First-principles data

Formula & Space group & System & Functional & Remark & Result \\
\hline
CH$_3$(ads) → CH$_2$(ads) + H(ads) on Al$_3$Sc(111) with mixed Al/Sc termination & - & - & rev-vdW-DF2 & not checked against measurements & reaction energy at infinite separation of the adsorbed species -0.32 eV \\
a shorted capacitor of wurtzite Al0.67Sc0.33N (0001) between Ti-ended TiN(111) electrodes & - & 8 cation planes thick, ordered alloy with zigzag chains of the rarer cation, rock-salt TiN strained to fit the film, abrupt single-domain model, with 2/3 N added for each outermost cation at its top interface & LDA on r2SCAN+rVV10 geometries & not checked against measurements; the electrode is strained by up to 5.6%; an electrode reconstructed & ferroelectric modulation of the two-interface mean electron barrier (P↑ minus P↓) -0.55 eV; energy asymmetry between the polar states, E(P$_{up}$) − E(P$_{down}$) -2.24 J/m^2 \\
methylated amorphous SiO2 (a model of SiOCH), with 2.8 Si-CH3 and 1.4 OH per nm² & - & reaction C8H18O3P* + H2 → OctPO3H2 + H* at a full inhibitor layer of octylphosphonic acid (bound by OctPO3H2 + OH* → PC8H18O3* + H2O; 0.7 per nm²), 1.45 nm² cell & r2SCAN+rVV10 & this method missed its lab check on layers' densities and losses; crowded by its periodic images; one patch of a glass that a learned potential made; the slab may have a lower form & activation energy from the adsorbed state 1.52 eV; transition-state energy referenced to the reactants at infinite separation 1.42 eV \\
CuI + I⁻ channel of DEA to gaseous CuI$_2$ & - & - & ωB97M-V//ωB97X-D3(BJ) & not checked against measurements; the double hybrid and the other functionals disagree & reaction threshold energy from thermochemistry at 0 K -1.44 eV \\
HZO & Pc, no. 7 & complex formed by Hf-site Al and O-site F, polar orthorhombic, layer-by-layer Hf/Zr ordering on (001), defect charge 0, O site (nearest neighbors: 2 Hf at 2.04–2.13 Å, 1 Zr at 2.17 Å) & r2SCAN & - & Bader charge on a single O atom at 3.6 Å from the defect centre -1.35 e; Bader charge on a single Zr atom at 3.7 Å from the defect centre 2.66 e; Bader charge on a single O atom at 3.7 Å from the defect centre -1.33 e; Bader charge on a single Hf atom at 3.8 Å from the defect centre 2.65 e \\
beta-gallium oxide & - & complex formed by Ga-site Al and O-site F, charge +1, on the Ga site with 6 O at 1.94 to 2.07 Å and the O site with 3 Ga at 1.84 to 1.94 Å, atom: Al with 5 O at 1.85 to 1.98 Å and 1 F at 2.02 Å, part of the defect & r2SCAN ΔSCF & such values missed their lab check, which had only other elements & ΔE$_B$(Al 2p) relative to Al_Ga (q = 0) 0.78 eV; Al 2p BE shift due to initial-state effects, relative to the Al-on-Ga defect at q = 0 0.73 eV; final-state contribution to the Al 2p core-level shift relative to Al on the Ga site in charge state 0 0.05 eV \\
CaCu$_2$Ge$_2$ & I4/mmm, no. 139 & - & RPBE & not checked against measurements & (ρ₀λ)_a, constant mean free path 15.5 ×10⁻¹⁶ Ω m²; (ρ₀λ)_c, constant mean free path 9.52 ×10⁻¹⁶ Ω m²; directionally averaged resistivity–mean free path product, constant-λ approximation 12.8 ×10⁻¹⁶ Ω m² \\
an adatom of S on free-standing monolayer TiS3 & - & - & r2SCAN+rVV10 & depends on the cell's size; not checked against measurements & binding energy of the free neutral atom to the sheet (positive if bound) 1.82 eV \\
TiN(111) with θ(O) = 1 at the next N sites and θ(H) = 1/3 on top of the O & - & reaction OH* + EtOH → OEt* + H2O (EtOH = ethanol), supercell area of 0.93 nm² & RPBE//r2SCAN+rVV10 & r2SCAN+rVV10 missed its lab check on barriers & activation energy from the adsorbed state 2.56 eV; transition-state energy referenced to the reactants at infinite separation 2.39 eV \\
wet-etch reaction in which liquid water breaks the Si-Si bond of silicon modeled as a Si(SiH$_3$)$_2$(OH)-SiH$_3$ cluster & - & 2 further explicit waters, in pure water, a second alternative to the lowest path found, direct path with no adduct & r2SCAN-D4/SMD//B3LYP-D4 & this method missed its lab check & Gibbs energy of activation at 25 °C taken as the largest increase from the reactants or any preceding minimum 111.4 kJ mol⁻¹ \\
gaseous BMeF & - & name: fluoro(methyl)boron & PBE0-D3(BJ)//ωB97X-D3(BJ) & - & adiabatic ionisation potential (AIP) 7.00 eV \\
H2S adsorbed on Ge(110), with one H on each top Ge atom & - & coverage 0.74 per nm², intact & ωB97M-V//r2SCAN+rVV10 & not checked against measurements & adsorption energy, negative when adsorption is favourable -0.17 eV \\
Ruddlesden-Popper Ca2TiO4 & - & stress-free, space group Pbca, the ideal Ruddlesden-Popper cell's axes a ≤ b & PBEsol & - & cell length a 3.814 Å; b-axis length 3.814 Å; cell length c 11.780 Å; V$_{cell}$/Z 85.66 Å^3 \\
wurtzite GaN co-doped with Mg (8.33% of cation sites) and Si (8.33% of cation sites) & - & cell and ions relaxed to zero stress, one Ga$_{40}$Mg$_4$Si$_4$N$_{48}$ SQS cell, single ferroelectric domain & HSE06 & the same calculation in r2SCAN+rVV10 missed its lab check & piezoelectric strain coefficient d$_{33}$ 2.8 pm/V; piezoelectric strain coefficient d$_{31}$ -1.4 pm/V; piezoelectric strain coefficient d$_{15}$ -3.0 pm/V; effective piezoelectric coefficient d33,f of a clamped film along c 2.06 pm/V \\
PMe3 adsorbed on bare Cu(111) & - & adsorbed without dissociation, 1.14/nm² & rev-vdW-DF2 & - & shortest adsorbate–surface P–Cu distance 2.26 Å \\
Mo adatom on Ru(0001) & - & - & r2SCAN+rVV10 & this method missed its lab check on barriers & adatom migration barrier for hopping in the most favourable direction 0.600 eV \\
gallium phosphide & P6$_3$mc, no. 186 & γ-line for a rigid shift of 1/3[$\bar{1}$2$\bar{1}$0] on the (10$\bar{1}$0) plane, interplanar spacing 2.22 Å at the slip plane & HSE06 on r2SCAN geometries & not checked against measurements & unstable SFE with out-of-plane relaxation only 1522 mJ/m² \\
ceria (CeO$_2$) & - & interstitial Li, using elemental reference phases for the atomic chemical potentials & HSE06 & a lower state may be missing; not checked against measurements & defect formation enthalpy with the Fermi energy at midgap -1.40 eV; favoured charge state with the Fermi energy at the middle of the band gap 1 e; defect formation energy at the valence band maximum (q = +1) -3.21 eV \\
polar orthorhombic HfO$_2$ (space group 29) with cation-site Nd at 12.5% and compensating O vacancies on 3.12% of the O sublattice & - & zero external stress, one Hf$_{28}$Nd$_4$O$_{62}$ SQS supercell, one domain, index 1 for the long axis and 3 for the polar axis, pointing along P relative to fluorite & PBEsol & not checked against measurements; the polar phase is strongly distorted & stiffness coefficient C44 73 GPa; stiffness coefficient C55 61 GPa; stiffness coefficient C66 82 GPa \\
gaseous ZrCl2(OiPr)⁻ & - & singlet, anion of: dichloro(isopropoxo)zirconium & PBE0-D3(BJ)//ωB97X-D3(BJ) & - & E(triplet) − E(singlet) 0.09 eV \\
silicon & - & complex formed by a substitutional Ge atom and interstitial C, charge -1, spin 1/2, about Cs symmetry, nucleus: Si with 1 C at 1.80 Å, 2 Si at 2.32 Å and 1 Ge at 2.47 Å, 3.02 Å from the atom with the most spin & DD-PBE0 on HSE06 geometries & the isotropic part lacks core polarization & Fermi-contact hyperfine coupling a for silicon-29 -64.9 MHz; anisotropic ²⁹Si hyperfine constant b (A∥ = a + 2b) -1.12 MHz \\
amorphous InGaZnO4 of low density (4.75 g/cm³) & - & O atom (bonded to 2 In and 1 Ga; 3.47 Å from the defect) at an O vacancy holding one H (charge -1; as H on metal; the missing O was bonded to 3 In; nearest metals In at 1.6 Å, In at 1.9 Å, In at 2.1 Å, Zn at 3.0 Å and Zn at 3.3 Å) & r2SCAN & not checked against measurements; a learned potential made the glass; it may ionize in a larger cell; metals trap two of the electrons, and in HSE06 such forms are almost never as stable as charge +1; without the cell's charged background, about 0.2 eV higher per unit of positive charge; with the core hole its sign may differ & initial-state ΔBE(O 1s) vs. the O mean in the defect-free film 0.02 eV; O 1s BE shift (initial state only, same atom, defective minus pristine) -0.04 eV \\
polar orthorhombic (Pca21) HfO2 with In on 3.12% of the cation sites and Ta on 3.12% of the cation sites & - & stress-free, one quasi-random Hf30InTaO64 cell, single domain, axis 1 the long one and 3 along the polarization as counted from fluorite & r2SCAN & not checked against measurements & stiffness coefficient C44 96 GPa; stiffness coefficient C55 91 GPa; stiffness coefficient C66 134 GPa \\
dissociation of SiIN(C(CH$_3$)(NCH$_3$))(CH$_3$)* into SiN(C(CH$_3$)(NCH$_3$))(CH$_3$)* and I* on Si-terminated CoSi$_2$(111) & - & - & optB88-vdW//rev-vdW-DF2 & the same calculation in rev-vdW-DF2 missed its lab check & forward activation barrier from the adsorbed reactant 0.77 eV \\
wurtzite Al0.67Sc0.33N with Mg on 8.33% of the cation sites and Ti on 8.33% of the cation sites & - & stress-free, one quasi-random Al24Sc16Ti4Mg4N48 cell, single domain & r2SCAN & not checked against measurements & e$_{31}$ -0.69 C/m2; e$_{15}$ -0.17 C/m2; effective piezoelectric stress coefficient e$_{31}$,f of a clamped film -3.33 C/m2 \\
RP-phase Sr$_3$Ti$_2$O$_7$ co-doped with 1 K at the Sr site and 1 Ta at the Ti site per 2 f.u. & - & lowest arrangement found, stress-free, space group C2, the ideal Ruddlesden-Popper cell's axes a ≤ b, single domain at 0 K and fixed strain & LDA & the same calculation in r2SCAN+rVV10 missed its lab check; the cell is polar, so this may be a frozen ferroelectric's response; its symmetry isn't settled & smallest principal static dielectric constant ε$_s$,min 20.8; middle eigenvalue of the static dielectric tensor 114; largest principal zero-frequency dielectric constant 128 \\
amorphous indium gallium zinc oxide with an atomic ratio of In:Ga:Zn = 1:4:1 & - & metal with a share of the trapped electrons at an O vacancy holding one H (charge -1; with two electrons trapped on metals) & LAK on r2SCAN geometries & such values missed their lab check; a learned potential made the glass; some sites may ionize in a larger cell; some sites include a lasting rearrangement of the glass; most sites are probably less stable than at charge +1 & mean absolute ⁷¹Ga NQCC (C_Q) across 7 sites where that atom is Ga 23.7 MHz; smallest magnitude of the ⁷¹Ga quadrupole coupling constant C_Q over 7 sites where the metal is Ga 12.8 MHz; maximum magnitude of C_Q(⁷¹Ga) over 7 such Ga sites 44.3 MHz; 1σ dispersion of the absolute quadrupole coupling constant C_Q of gallium-71 over 7 sites occupied by gallium 10.6 MHz \\
Co(tmeda)Cl adsorbed on Co/Si-terminated CoSi(100) precovered with 15.4 Si per nm² & - & 1.56 nm² cell, tmeda: tetramethylethylenediamine & optB88-vdW//rev-vdW-DF2 & the same calculation in rev-vdW-DF2 missed its lab check on clean surfaces; the surface itself rearranges; an adsorbed state may be short-lived; the layer is metastable; it binds differently on the clean surface & change in adsorbate binding energy from the clean surface (positive = weakened, negative = strengthened) 0.29 eV \\
β-Si$_3$N$_4$(0001) terminated with 6.0 NH$_2$ and 6.0 NH groups per nm² & - & reaction N-Hf(NEtMe)3* + NH3 + NH3 → N-Hf(NH2)(NEtMe)2* + HNEtMe + NH3 (co-reactant's ligand exchange; following N-H* + Hf(NEtMe)4 → N-Hf(NEtMe)3* + HNEtMe; the grafted Hf is bonded to one NH and one NH2 of the surface), surface supercell of 1.50 nm² & r2SCAN+rVV10 & this method missed its lab check on barriers & activation barrier relative to the adsorbed state 0.97 eV; apparent barrier referenced to separated reactants 0.04 eV; reverse reaction barrier relative to the adsorbed product state 0.53 eV; ΔE‡_overall, largest rise from any state to a subsequent one, desorption step included 1.24 eV \\
elementary step *NH + *O → *OH + *N on the Si-terminated (011) surface of PtSi (lattice parameters b < a < c) & - & - & r2SCAN+rVV10//rev-vdW-DF2 & the same calculation in rev-vdW-DF2 missed its lab check; the surface itself rearranges; the barrier may be too low, as DFT didn't follow the whole path & E$_a$ relative to separately adsorbed reactants 1.26 eV \\
amorphous indium gallium zinc oxide with an atomic ratio of In:Ga:Zn = 1:1:2 & - & O atom (neighbours Zn at 1.96 Å (which has 4 O), Zn at 1.98 Å (4 O), Zn at 2.01 Å (4 O), In at 2.20 Å (6 O); 2.57 Å from the defect) at an O vacancy (charge 0; the missing O was bonded to 1 Ga and 3 Zn; nearest metals Ga at 1.4 Å, Zn at 1.7 Å, Zn at 2.0 Å, Zn at 2.2 Å and In at 2.9 Å) & LAK on r2SCAN geometries & such values missed their lab check; a learned potential made the glass & C_Q (e²qQ/h) of ¹⁷O -1.43 MHz; η$_Q$ 0.68 \\
SiClI3 adsorbed on Si-terminated tetragonal WSi2(112) & - & - & rev-vdW-DF2 & an adsorbate has partly split & shortest Cl-Si distance (adsorbate Cl, surface Si) 2.17 Å; shortest I-Si distance (adsorbate I, surface Si) 2.57 Å; adsorbate Cl–Si bond length 2.64 Å; longest silicon-iodine bond length in the adsorbate 2.90 Å \\